First-principles data

diamond (C), substitutional Mo impurity, charge -1, spin 1/2, about D2d symmetry, nucleus: C with 3 C at 1.50 Å and 1 Mo at 1.86 Å, 1.86 Å from the atom with the most spin, mean of 4 alike by DD-PBE0 on HSE06 geometries -> carbon-13 contact hyperfine coupling -13.0 MHz, b(¹³C) (where A∥ = a + 2b) 0.68 MHz, N↑ − N↓ in the atom's Voronoi cell 0.020 electrons
3C-SiC (F-43m, #216), Co replacing Si, 3C polytype, charge -1, spin 2, about D2d symmetry, nucleus: C with 3 Si at 1.85 Å and 1 Co at 1.99 Å, 1.99 Å from the atom with the most spin, mean of 4 alike by r2SCAN on HSE06 geometries (remark: in a test radical the isotropic part was over 25% off the all-electron value) -> carbon-13 contact hyperfine coupling 10.3 MHz, b(¹³C) (where A∥ = a + 2b) 4.27 MHz